Within DFT (r2SCAN), LiAl₂O₄H (R3̄m) is found to have a K_0 of 166 GPa.